In2O3 (Ia-3) with Sb on 1.56% of the In sites (4.8×10²⁰ cm⁻³), periodic array of neutral dopants, site beside 6 O, at the undoped r2SCAN lattice, site symmetry -3 | DFT-r2SCAN (remark: not checked against measurements) | mean Sb nearest-neighbour bond length: 2.036 Å | shift of Sb away from its nominal lattice site: 0.00 Å | mean NN distance dNN of the replaced atom (undoped host): 2.183 Å